| compound | case | method | remark | result |
|---|---|---|---|---|
| CH2C(C)O* + O* → CHC(C)O* + OH* on Rh(211) | - | harmonic transition-state theory on RPBE//rev-vdW-DF2 | - | log10 of the forward rate constant in s⁻¹ at 200 °C, per site at unit coverages -6.5; log10 of the forward rate constant in s⁻¹ at 300 °C, per site at unit coverages -3.1; log10 of the forward rate constant in s⁻¹ at 400 °C, per site at unit coverages -0.7; log10 k_b (s⁻¹ per site, unit coverages) at 300 °C -5.4 |
| CHC(O)CHC(C)O(a) → CC(O)CHC(C)O(a) + H(a) on the Mo(111) facet | - | harmonic transition-state theory on RPBE//rev-vdW-DF2 | - | lg(k_fwd/s⁻¹) at 200 °C 3.7; lg(k_fwd/s⁻¹) at 300 °C 5.4; lg(k_fwd/s⁻¹) at 400 °C 6.6; log10 k_b (s⁻¹ per site, unit coverages) at 300 °C 6.6 |
| Ta(NH2)F2* → Ta(NH2)F* + F* on the N-terminated ε-TaN(10-11) surface | - | harmonic transition-state theory on rev-vdW-DF2 | this method missed its lab check on barriers | lg(k_fwd/s⁻¹) at 200 °C 8.0; lg(k_fwd/s⁻¹) at 300 °C 8.8; lg(k_fwd/s⁻¹) at 400 °C 9.4; log10 k_b (s⁻¹ per site, unit coverages) at 300 °C 5.2 |
| C2H5(a) → C2H4(a) + H(a) on the Ru(0001) facet | - | harmonic transition-state theory on rev-vdW-DF2 | this method missed its lab check on barriers | lg(k_fwd/s⁻¹) at 200 °C 11.5; lg(k_fwd/s⁻¹) at 300 °C 11.7; lg(k_fwd/s⁻¹) at 400 °C 11.9; log10 k_b (s⁻¹ per site, unit coverages) at 300 °C 7.2 |
| CH3NC(CH3)NCH(a) → CH3NC(CH3)NC(a) + H(a) on the Cu(111) facet | - | harmonic transition-state theory on optB88-vdW//rev-vdW-DF2 | the same calculation in rev-vdW-DF2 missed its lab check on barriers | lg(k_fwd/s⁻¹) at 200 °C 4.5; lg(k_fwd/s⁻¹) at 300 °C 6.1; lg(k_fwd/s⁻¹) at 400 °C 7.3; log10 k_b (s⁻¹ per site, unit coverages) at 300 °C 6.5 |
| reaction CHNH* → CH* + NH* on Si/Ti-terminated C54-TiSi2(131) (axes a < b < c) | - | harmonic transition-state theory on RPBE//rev-vdW-DF2 | - | lg(k_fwd/s⁻¹) at 200 °C 0.9; lg(k_fwd/s⁻¹) at 300 °C 3.1; lg(k_fwd/s⁻¹) at 400 °C 4.7; log10 k_b (s⁻¹ per site, unit coverages) at 300 °C -6.0 |
| CHCCHCHC* dissociation to CCHCHC* + CH* on NbSi2(10-12)-Si | - | harmonic transition-state theory on RPBE//rev-vdW-DF2 | the saddle has no imaginary mode on a rigid slab; the barrier may be too low, as DFT didn't follow the whole path | lg(k_fwd/s⁻¹) at 200 °C -2.5; lg(k_fwd/s⁻¹) at 300 °C 0.2; lg(k_fwd/s⁻¹) at 400 °C 2.1; log10 k_b (s⁻¹ per site, unit coverages) at 300 °C -2.4 |
| reaction AlH* → Al* + H* on Al-terminated γ-TiAl(110) | - | harmonic transition-state theory on RPBE//rev-vdW-DF2 | - | lg(k_fwd/s⁻¹) at 200 °C 2.0; lg(k_fwd/s⁻¹) at 300 °C 3.9; lg(k_fwd/s⁻¹) at 400 °C 5.2; log10 k_b (s⁻¹ per site, unit coverages) at 300 °C 6.4 |
| the reaction SiCl3OC(CH3)(CHC(CH3)(O))* → acac* + SiCl3* on Si-terminated MnP-type RhSi(011) (axes b < a < c) | acac: acetylacetonate | harmonic transition-state theory on RPBE//rev-vdW-DF2 | a lower, chelated state may have been missed | lg(k_fwd/s⁻¹) at 200 °C -5.5; lg(k_fwd/s⁻¹) at 300 °C -2.2; lg(k_fwd/s⁻¹) at 400 °C 0.2 |
| dissociation step *cyclo[CH(SiH2)CHCHCHCH] → *C5H5 + *SiH2 on MoSi2(10-11) (hexagonal, Si-terminated) | - | harmonic transition-state theory on RPBE//rev-vdW-DF2 | no saddle was found on the path | lg(k_fwd/s⁻¹) at 200 °C 7.2; lg(k_fwd/s⁻¹) at 300 °C 8.6; lg(k_fwd/s⁻¹) at 400 °C 9.7; log10 k_b (s⁻¹ per site, unit coverages) at 300 °C 7.3 |
| CF2O(a) → CFO(a) + F(a) on the Ir(111) facet | - | harmonic transition-state theory on RPBE//rev-vdW-DF2 | the reactant is unbound in this method, so this means little | lg(k_fwd/s⁻¹) at 200 °C 12.2; lg(k_fwd/s⁻¹) at 300 °C 12.3; lg(k_fwd/s⁻¹) at 400 °C 12.3 |
| surface decomposition of SiI3* to SiI2* + I* on the Si termination of tetragonal-phase WSi2(112) | - | harmonic transition-state theory on r2SCAN+rVV10//rev-vdW-DF2 | the same calculation in rev-vdW-DF2 missed its lab check on barriers | lg(k_fwd/s⁻¹) at 200 °C 8.2; lg(k_fwd/s⁻¹) at 300 °C 9.1; lg(k_fwd/s⁻¹) at 400 °C 9.7 |
| reaction AlCpI* → AlI* + (Cp)* on Al/Ir-terminated IrAl(110) | - | harmonic transition-state theory on RPBE//rev-vdW-DF2 | DFT didn't follow the whole path | lg(k_fwd/s⁻¹) at 200 °C 5.4; lg(k_fwd/s⁻¹) at 300 °C 7.0; lg(k_fwd/s⁻¹) at 400 °C 8.1; log10 k_b (s⁻¹ per site, unit coverages) at 300 °C 6.4 |
| the reaction CH2CH* → C2H2* + H* on Al/Rh-terminated RhAl(110) | - | harmonic transition-state theory on r2SCAN+rVV10//rev-vdW-DF2 | the same calculation in rev-vdW-DF2 missed its lab check on barriers | lg(k_fwd/s⁻¹) at 200 °C 6.6; lg(k_fwd/s⁻¹) at 300 °C 7.7; lg(k_fwd/s⁻¹) at 400 °C 8.5; log10 k_b (s⁻¹ per site, unit coverages) at 300 °C 2.1 |
| (CH3)3CNH2* → (CH3)3CNH* + H* on the Si-terminated Mo5Si3(110) surface | - | harmonic transition-state theory on rev-vdW-DF2 | this method missed its lab check on barriers | lg(k_fwd/s⁻¹) at 200 °C 6.1; lg(k_fwd/s⁻¹) at 300 °C 7.2; lg(k_fwd/s⁻¹) at 400 °C 8.0; log10 k_b (s⁻¹ per site, unit coverages) at 300 °C -0.9; base-10 logarithm of the reactive sticking coefficient at 300 °C -1.8 |
| the reaction H2O* → OH* + H* on Si-terminated CoSi2(111) precovered with 10.8 O per nm² | 1.12 nm² cell | harmonic transition-state theory on r2SCAN+rVV10//rev-vdW-DF2 | the same calculation in rev-vdW-DF2 missed its lab check on clean surfaces' barriers; the surface itself rearranges; the layer rearranges into a lower form than its reference; the layer has a lower arrangement that the search missed; the barrier may be too high, as the path starts above the reactants' lowest state; counts from the reactant's rearranged layer; the top may be too high, as its layer is in a higher form than the reactant's; may include a further rebuilding of the surface; may be too fast, as any rise to the separated fragments isn't counted | lg(k_fwd/s⁻¹) at 200 °C -3.1; lg(k_fwd/s⁻¹) at 300 °C -0.3; lg(k_fwd/s⁻¹) at 400 °C 1.6 |
| the reaction cod* → cyclo[CCH2CH2CHCHCH2CH2CH]* + H* on Al-terminated θ-CuAl2(001) | cod: 1,5-cyclooctadiene | harmonic transition-state theory on optB88-vdW//rev-vdW-DF2 | the same calculation in rev-vdW-DF2 missed its lab check on barriers | lg(k_fwd/s⁻¹) at 200 °C -0.9; lg(k_fwd/s⁻¹) at 300 °C 1.4; lg(k_fwd/s⁻¹) at 400 °C 3.0; log10 k_b (s⁻¹ per site, unit coverages) at 300 °C 1.0; base-10 logarithm of the reactive sticking coefficient at 300 °C -4.6 |
| reaction Ni(CH2CHCH2)2* + H* → Ni(CH2CHCH2)* + CH3CHCH2* on the Al/Ni-terminated NiAl(110) surface | - | harmonic transition-state theory on RPBE//rev-vdW-DF2 | - | log10 of the forward rate constant in s⁻¹ at 200 °C, per site at unit coverages 8.6; log10 of the forward rate constant in s⁻¹ at 300 °C, per site at unit coverages 9.6; log10 of the forward rate constant in s⁻¹ at 400 °C, per site at unit coverages 10.4; log10 k_b (s⁻¹ per site, unit coverages) at 300 °C 0.1 |
| reaction AlH(N(CH3)2)2* → AlH(N(CH3)2)* + N(CH3)2* on Al-terminated RuAl(100) | - | harmonic transition-state theory on optB88-vdW//rev-vdW-DF2 | the same calculation in rev-vdW-DF2 missed its lab check on barriers | lg(k_fwd/s⁻¹) at 200 °C 0.6; lg(k_fwd/s⁻¹) at 300 °C 2.9; lg(k_fwd/s⁻¹) at 400 °C 4.5; log10 k_b (s⁻¹ per site, unit coverages) at 300 °C 9.7; base-10 logarithm of the reactive sticking coefficient at 300 °C 0.0 |
| reaction Mo(N(CH3)2)2(NH)* → Mo(N(CH3)2)2* + NH* on Mo/N-terminated β-Mo2N(001) | - | harmonic transition-state theory on RPBE//rev-vdW-DF2 | - | lg(k_fwd/s⁻¹) at 200 °C 2.4; lg(k_fwd/s⁻¹) at 300 °C 4.3; lg(k_fwd/s⁻¹) at 400 °C 5.7; log10 k_b (s⁻¹ per site, unit coverages) at 300 °C 1.7 |
| reaction TiCpNCl3* → TiCpNCl2* + Cl* on N/Ti-terminated TiN(100) | - | harmonic transition-state theory on RPBE//rev-vdW-DF2 | - | lg(k_fwd/s⁻¹) at 200 °C 10.5; lg(k_fwd/s⁻¹) at 300 °C 11.0; lg(k_fwd/s⁻¹) at 400 °C 11.3; log10 k_b (s⁻¹ per site, unit coverages) at 300 °C 6.0 |
| SiBr2N(CH3)2* → SiBrN(CH3)2* + Br* on the Si-terminated Mo3Si(110) surface | - | harmonic transition-state theory on optB88-vdW//rev-vdW-DF2 | the same calculation in rev-vdW-DF2 missed its lab check on barriers; no saddle was found on the path | lg(k_fwd/s⁻¹) at 200 °C 12.6; lg(k_fwd/s⁻¹) at 300 °C 13.1; lg(k_fwd/s⁻¹) at 400 °C 13.1; log10 k_b (s⁻¹ per site, unit coverages) at 300 °C 11.7 |
| CCCHCH(O)O* dissociation into CHCC* and HCOO* on W(110) | - | harmonic transition-state theory on optB88-vdW//rev-vdW-DF2 | the same calculation in rev-vdW-DF2 missed its lab check on barriers | lg(k_fwd/s⁻¹) at 200 °C 1.8; lg(k_fwd/s⁻¹) at 300 °C 4.0; lg(k_fwd/s⁻¹) at 400 °C 5.5; log10 k_b (s⁻¹ per site, unit coverages) at 300 °C 4.4 |
| Ti(CH3)2* + H* → Ti(CH3)* + CH4* on Al-terminated Al3Ti(110) | - | harmonic transition-state theory on optB88-vdW//rev-vdW-DF2 | the same calculation in rev-vdW-DF2 missed its lab check on barriers; the saddle is only one stage's, and another may be higher; a lower minimum lies just before the saddle; DFT didn't follow the whole path | log10 of the forward rate constant in s⁻¹ at 200 °C, per site at unit coverages 5.4; log10 of the forward rate constant in s⁻¹ at 300 °C, per site at unit coverages 6.9; log10 of the forward rate constant in s⁻¹ at 400 °C, per site at unit coverages 7.9 |